Simulation summary

## sphalerite ZnTe, P = 1 GPa
DFT-PBEsol results
theoretical E$_g$^dir: 1.080 eV
lab value: ZnTe (cubic, F-43m) at ambient pressure: band gap = 2.26 eV (300 K)

## cubic perovskite CaSnO3 (Pm-3m), on the lattice of PbSnO3
SCAN results
theoretical E$_g$^dir: 2.926 eV

## Mo2S3Se, sheet
DFT-HSE06 results
theoretical E$_g$^dir: 2.079 eV

## hexagonal Ge$_2$Sb$_2$Te$_5$, +3.6% [11$\bar{2}$0]/[0001] shear strain
rev-vdW-DF2 results
remark: doubtful: the k-points may have missed a band edge, or a crossing of bands
theoretical E$_g$^dir: 0.279 eV
lab value: unstrained Ge2Sb2Te5 (hexagonal, P-3m1): optical gap = 0.5 eV

## TlI (Fm-3m), +0.5% biaxial strain in the (001) plane
WC results
theoretical E$_g$^dir: 2.139 eV
lab value: unstrained TlI (Cmcm): band gap = 2.8 eV

## CsO3Cl (R3m), +1.5% biaxial strain in the (11-20) plane
GW (G₀W₀@PBE) results
theoretical E$_g$^dir: 8.835 eV

## AuBr (P42/ncm)
HSE06@PBE results
theoretical E$_g$^dir: 2.415 eV

## TaLaBa$_2$O$_6$ (Fm$\bar{3}$m)
GW (G₀W₀@PBE) results
theoretical E$_g$^dir: 4.850 eV

## Sn$_3$GeO$_8$ (C2/m), biaxially strained by +2% in the (001) plane
DFT-PBEsol results
theoretical E$_g$^dir: 0.651 eV

## Sb2SSeTe (R3m)
GW (G₀W₀@PBE) results
theoretical E$_g$^dir: 0.633 eV

## SnSiC$_2$ (P3m1), (0001)-plane biaxial strain: -2.25%, cell clamped out of plane
RPBE+D3 results
theoretical E$_g$^dir: 2.100 eV

## TiZrPb$_2$O$_6$ (R3m)
DFT-HSE06 results
theoretical E$_g$^dir: 4.243 eV